Simulation summary

r2SCAN+rVV10 predicts that polar orthorhombic (Pca21) Hf0.75Zr0.25O2 with uncompensated vacancies on 4.69% of the O sites (stress-free, one quasi-random Hf24Zr8O61 cell, uniform polarization reversal with oxygen crossing the cation planes, through Pbcm) has a mean anion shift relative to the cation sublattice of 0.680 Å and an effective anion charge averaged over the switching path of -2.10 e.
transition-state theory on CCSD(T)//PBE0-D3(BJ) gives the gas-phase reaction Si(tBu)(NMe2)3 → SiH(NMe2)3 + Me2C=CH2 (remark: not checked against measurements) a log10 k∞ (s⁻¹) at 200 °C of -27.5, a log10 k∞ (s⁻¹) at 300 °C of -20.5 and a log10 k∞ (s⁻¹) at 400 °C of -15.6.
r2SCAN+rVV10 predicts that a slab model of the orthorhombic Pca21 HfO2 (010) surface (free-standing, 6 cation layers) (polar axis [001], F-substituted surfaces, 1 O per 26 Å² on each face exchanged for 2 F apiece) (remark: not checked against measurements) has an interlayer separation Δz between cation planes 1 and 2 (plane 1 at the surface, two-face average) of 2.314 Å, an interlayer separation Δz between cation planes 2 and 3 (plane 1 at the surface, two-face average) of 2.690 Å and an interlayer separation Δz between cation planes 3 and 4 (plane 1 at the surface, two-face average) of 2.317 Å.
LAK on r2SCAN geometries predicts that a Zn atom (bonded to 4 O; 3.70 Å from the defect) at interstitial H (charge -1; as a hydroxyl; nearest metals Ga at 2.5 Å, Zn at 2.5 Å, Ga at 2.9 Å, Zn at 2.9 Å and Zn at 3.2 Å) in a-InGaZnO4 (low density, 4.75 g/cc) (remark: such values missed their lab check; a learned potential made the glass; metals trap two of the electrons, and in HSE06 such forms are almost never as stable as charge +1; includes a lasting rearrangement of the glass) has a ⁶⁷Zn quadrupole coupling C_Q (eQV_zz/h) of 37.6 MHz.